Relaxed structures from a DFT study of the reaction O-H* + SiH3(NiPr2) → O-SiH3* + HNiPr2 (first ligand exchange) on hydroxylated anatase TiO2(001), with 4.7 terminal OH per nm²

They can include metastable forms and reference structures, such as a clean host or a free molecule. Learned potentials proposed many of the starting structures, and made any amorphous part.

A slab (H14O78SiTi36), relaxed in r2SCAN+rVV10 with the first 63 atoms held:
129
Lattice="11.3252 0 0 0 11.3252 0 0 0 30" pbc="T T F"
H 8.209 0.358 6
H 1.219 0.565 6.51
H 5.074 3.08 6.616
O 7.602 0.597 6.709
H 11.316 2.146 6.725
O 0.296 0.587 6.818
O 3.492 0.589 6.821
H 3.692 1.567 6.768
H 7.426 2.144 6.76
O 11.254 3.138 6.787
O 4.137 3.077 6.883
O 7.269 3.125 6.881
O 0.017 5.879 7.621
O 3.733 5.895 7.627
O 7.56 5.909 7.598
O 11.28 9.149 7.622
O 3.805 9.166 7.598
O 7.571 9.197 7.658
Ti 11.31 4.165 8.206
Ti 3.755 10.856 8.22
Ti 7.536 10.867 8.233
Ti 3.772 4.221 8.28
Ti 7.527 4.213 8.252
Ti 11.322 10.812 8.269
Ti -0.001 7.499 8.414
Ti 3.772 7.538 8.405
Ti 7.549 7.511 8.417
O 5.666 11.151 8.643
O 1.909 3.917 8.657
O 9.411 4.004 8.693
O 9.453 11.131 8.65
O 5.644 4.198 8.778
O 5.663 7.532 8.775
O 9.434 7.519 8.785
O 1.884 7.566 8.78
O 1.871 10.9 8.752
O 3.765 3.738 10.233
O 7.541 3.722 10.218
O 11.323 3.737 10.187
O 7.551 11.246 10.197
O 11.315 11.25 10.237
O 3.781 11.277 10.204
O 3.774 7.502 10.328
O 7.546 7.479 10.333
O 11.324 7.494 10.337
Ti 1.874 3.714 10.639
Ti 9.431 3.734 10.633
Ti 5.655 11.305 10.639
Ti 9.438 11.298 10.65
Ti 5.659 3.75 10.664
Ti 1.887 7.501 10.727
Ti 5.658 7.518 10.728
Ti 9.437 7.509 10.728
Ti 1.89 11.271 10.658
O 1.876 1.839 11.058
O 5.665 1.846 11.059
O 9.434 1.844 11.06
O 1.883 5.615 11.093
O 5.657 5.631 11.125
O 9.435 5.617 11.103
O 1.894 9.389 11.119
O 5.66 9.404 11.093
O 9.427 9.398 11.096
O 5.649 11.299 12.625
O 9.438 11.283 12.607
O 1.886 3.729 12.673
O 5.657 3.73 12.69
O 9.426 3.724 12.684
O 1.879 7.509 12.674
O 5.665 7.521 12.697
O 9.429 7.507 12.695
O 1.89 11.294 12.657
Ti 1.884 9.416 13.039
Ti 5.655 9.418 13.029
Ti 9.436 9.405 13.028
Ti 5.653 1.845 13.108
Ti 9.434 1.835 13.077
Ti 1.891 1.863 13.103
Ti 1.879 5.613 13.103
Ti 5.658 5.595 13.117
Ti 9.435 5.581 13.125
O 3.771 9.426 13.428
O 11.321 9.414 13.431
O 7.548 9.453 13.423
O 0.002 1.833 13.508
O 7.548 1.844 13.519
O 3.779 5.636 13.535
O 3.766 1.84 13.553
O 7.539 5.642 13.568
O 11.313 5.611 13.553
O 9.445 1.413 14.967
O 5.677 1.587 15.043
O 1.894 5.988 15.011
O 1.885 9.358 14.989
O 5.662 9.419 14.975
O 9.431 9.415 14.981
O 1.856 1.685 15.086
O 5.643 5.754 15.126
O 9.429 5.764 15.108
Ti 3.771 9.418 15.349
Ti 7.547 9.422 15.336
Ti 11.321 9.385 15.352
Ti 3.778 1.428 15.542
Ti 7.56 1.387 15.481
Ti 11.32 1.376 15.466
Ti 7.546 6.047 15.54
Ti 0.008 6.059 15.533
Ti 3.771 6.088 15.502
O 7.542 7.729 16.078
O 3.819 7.76 16.124
O 11.28 7.754 16.149
O 0.036 11.034 16.127
O 3.747 11.044 16.138
O 7.536 11.029 16.155
O 7.792 2.512 16.839
O 10.957 2.526 16.861
H 7.619 3.48 16.93
O 3.844 2.461 16.953
H 3.778 3.452 17.039
H 0.066 4.04 16.997
O 0.247 5.022 16.955
O 3.453 5.006 16.96
H 10.02 2.528 17.125
O 7.53 5.102 17.115
H 2.53 5.029 17.266
Si 7.592 5.43 18.742
H 7.337 6.871 18.959
H 8.94 5.063 19.237
H 6.563 4.607 19.415

A slab (H14O78SiTi36), relaxed in r2SCAN+rVV10 with the first 63 atoms held:
129
Lattice="11.3252 0 0 0 11.3252 0 0 0 30" pbc="T T F"
H 8.209 0.358 6
H 1.219 0.565 6.51
H 5.074 3.08 6.616
O 7.602 0.597 6.709
H 11.316 2.146 6.725
O 0.296 0.587 6.818
O 3.492 0.589 6.821
H 3.692 1.567 6.768
H 7.426 2.144 6.76
O 11.254 3.138 6.788
O 4.137 3.077 6.883
O 7.269 3.125 6.881
O 0.017 5.879 7.621
O 3.733 5.895 7.627
O 7.56 5.909 7.598
O 11.28 9.149 7.622
O 3.805 9.166 7.598
O 7.571 9.197 7.658
Ti 11.31 4.165 8.206
Ti 3.755 10.856 8.22
Ti 7.536 10.867 8.233
Ti 3.772 4.221 8.28
Ti 7.527 4.213 8.252
Ti 11.322 10.812 8.269
Ti -0.001 7.499 8.414
Ti 3.772 7.538 8.405
Ti 7.549 7.511 8.417
O 9.453 11.131 8.65
O 5.666 11.151 8.643
O 1.91 3.917 8.657
O 9.411 4.004 8.693
O 5.644 4.198 8.778
O 5.663 7.532 8.775
O 9.434 7.519 8.785
O 1.884 7.566 8.78
O 1.871 10.9 8.752
O 3.765 3.738 10.233
O 7.541 3.722 10.218
O 11.323 3.737 10.187
O 7.551 11.246 10.197
O 11.315 11.25 10.237
O 3.781 11.277 10.204
O 3.774 7.502 10.328
O 7.546 7.479 10.333
O 11.324 7.494 10.337
Ti 1.874 3.714 10.639
Ti 9.431 3.734 10.633
Ti 5.655 11.305 10.639
Ti 9.438 11.298 10.65
Ti 5.659 3.75 10.664
Ti 1.887 7.501 10.727
Ti 5.658 7.518 10.728
Ti 9.437 7.51 10.728
Ti 1.89 11.271 10.658
O 1.876 1.839 11.058
O 5.665 1.846 11.06
O 9.434 1.844 11.06
O 1.883 5.615 11.093
O 5.657 5.632 11.125
O 9.435 5.617 11.103
O 1.894 9.389 11.119
O 5.66 9.404 11.093
O 9.427 9.398 11.096
O 5.65 11.299 12.627
O 9.434 11.282 12.608
O 1.885 3.729 12.673
O 5.655 3.731 12.691
O 9.427 3.724 12.683
O 1.875 7.509 12.674
O 5.665 7.521 12.697
O 9.428 7.506 12.696
O 1.889 11.293 12.657
Ti 1.881 9.415 13.04
Ti 5.654 9.418 13.03
Ti 9.433 9.404 13.03
Ti 5.654 1.846 13.109
Ti 9.433 1.833 13.076
Ti 1.891 1.862 13.104
Ti 1.877 5.613 13.104
Ti 5.655 5.596 13.118
Ti 9.435 5.58 13.123
O 3.77 9.424 13.429
O 11.318 9.415 13.432
O 7.546 9.45 13.426
O 0.001 1.83 13.506
O 7.548 1.846 13.519
O 3.777 5.637 13.534
O 3.766 1.836 13.551
O 7.539 5.641 13.565
O 11.312 5.61 13.556
O 9.444 1.415 14.966
O 5.677 1.606 15.047
O 1.893 5.987 15.013
O 1.883 9.365 14.989
O 5.66 9.422 14.977
O 9.429 9.417 14.983
O 1.855 1.693 15.084
O 5.642 5.77 15.121
O 9.427 5.765 15.111
Ti 3.77 9.421 15.349
Ti 7.545 9.428 15.34
Ti 11.32 9.389 15.353
Ti 3.777 1.433 15.542
Ti 7.56 1.402 15.484
Ti 11.319 1.381 15.466
Ti 0.007 6.061 15.537
Ti 3.771 6.093 15.501
Ti 7.551 6.054 15.532
O 7.537 7.734 16.086
O 3.812 7.765 16.126
O 11.281 7.757 16.148
O 0.033 11.039 16.127
O 3.749 11.049 16.134
O 7.531 11.039 16.152
O 7.809 2.528 16.836
O 10.951 2.533 16.857
O 3.835 2.462 16.956
H 3.773 3.453 17.036
H 7.635 3.492 16.973
H 0.066 4.043 16.998
O 0.246 5.026 16.959
O 3.464 5.007 16.959
H 10.011 2.537 17.113
O 7.496 5.11 17.111
H 2.545 5.037 17.278
Si 7.191 5.627 18.663
H 5.906 6.363 18.689
H 8.294 6.513 19.103
H 7.12 4.423 19.52

A slab (H14O78SiTi36), relaxed in r2SCAN+rVV10 with the first 63 atoms held:
129
Lattice="11.3252 0 0 0 11.3252 0 0 0 30" pbc="T T F"
H 8.209 0.358 6
H 1.219 0.565 6.51
H 5.074 3.08 6.616
O 7.602 0.597 6.709
H 11.316 2.146 6.725
O 0.296 0.587 6.818
O 3.492 0.589 6.821
H 3.692 1.567 6.768
H 7.426 2.144 6.76
O 11.254 3.138 6.788
O 4.137 3.077 6.883
O 7.269 3.125 6.881
O 0.017 5.879 7.621
O 3.733 5.895 7.627
O 7.56 5.909 7.598
O 11.28 9.149 7.622
O 3.805 9.166 7.598
O 7.571 9.197 7.658
Ti 11.31 4.165 8.206
Ti 3.755 10.856 8.22
Ti 7.536 10.867 8.233
Ti 3.772 4.221 8.28
Ti 7.527 4.213 8.252
Ti 11.322 10.812 8.269
Ti -0.001 7.499 8.414
Ti 3.772 7.538 8.405
Ti 7.549 7.511 8.417
O 9.453 11.131 8.65
O 5.666 11.151 8.643
O 1.91 3.917 8.657
O 9.411 4.004 8.693
O 5.644 4.198 8.778
O 5.663 7.532 8.775
O 9.434 7.519 8.785
O 1.884 7.566 8.78
O 1.871 10.9 8.752
O 3.765 3.738 10.233
O 7.541 3.722 10.218
O 11.323 3.737 10.187
O 7.551 11.246 10.197
O 11.315 11.25 10.237
O 3.781 11.277 10.204
O 3.774 7.502 10.328
O 7.546 7.479 10.333
O 11.324 7.494 10.337
Ti 1.874 3.714 10.639
Ti 9.431 3.734 10.633
Ti 5.655 11.305 10.639
Ti 9.438 11.298 10.65
Ti 5.659 3.75 10.664
Ti 1.887 7.501 10.727
Ti 5.658 7.518 10.728
Ti 9.437 7.51 10.728
Ti 1.89 11.271 10.658
O 1.876 1.839 11.058
O 5.665 1.846 11.06
O 9.434 1.844 11.06
O 1.883 5.615 11.093
O 5.657 5.632 11.125
O 9.435 5.617 11.103
O 1.894 9.389 11.119
O 5.66 9.404 11.093
O 9.427 9.398 11.096
O 5.655 11.289 12.609
O 9.441 11.297 12.64
O 1.87 3.72 12.673
O 5.669 3.721 12.694
O 9.431 3.725 12.678
O 1.891 7.508 12.675
O 5.657 7.518 12.698
O 9.425 7.51 12.684
O 1.882 11.292 12.653
Ti 1.887 9.411 13.038
Ti 5.658 9.411 13.029
Ti 9.429 9.416 13.028
Ti 5.657 1.831 13.088
Ti 1.886 1.853 13.109
Ti 9.436 1.87 13.096
Ti 1.881 5.605 13.098
Ti 5.665 5.59 13.124
Ti 9.425 5.605 13.122
O 3.771 9.417 13.432
O 7.545 9.408 13.422
O 11.322 9.377 13.423
O 3.768 1.838 13.53
O 7.561 1.81 13.52
O 11.313 1.811 13.549
O 3.775 5.616 13.53
O 11.319 5.607 13.537
O 7.537 5.617 13.571
O 5.671 1.464 14.991
O 1.892 5.985 15.007
O 1.881 9.422 14.99
O 9.434 9.419 14.973
O 5.66 9.472 14.98
O 1.883 1.671 15.075
O 9.425 1.75 15.113
O 5.631 5.79 15.112
O 9.444 5.885 15.057
Ti 7.545 9.406 15.344
Ti 11.32 9.396 15.335
Ti 3.774 9.429 15.352
Ti 3.785 1.41 15.513
Ti 7.549 1.401 15.491
Ti 11.317 1.433 15.525
Ti -0.001 6.084 15.5
Ti 3.771 6.093 15.486
Ti 7.552 6.06 15.557
O 3.797 7.772 16.109
O 7.523 7.78 16.126
O 11.313 7.783 16.138
O 7.599 11.062 16.13
O 11.304 11.085 16.088
O 3.739 11.054 16.163
O 4.007 2.478 16.912
O 7.204 2.507 16.921
O 0.152 5.005 16.897
O 3.473 4.982 16.934
H 3.845 3.465 16.978
H 0.031 4.028 16.976
O 7.617 5.053 16.988
O 0.088 2.39 17.093
H 7.55 4.063 17.055
H 6.277 2.488 17.218
H 2.563 5.012 17.272
H 1.572 0.812 18.479
Si 0.732 2.026 18.584
H 1.55 3.185 19.01
H 10.948 1.81 19.539
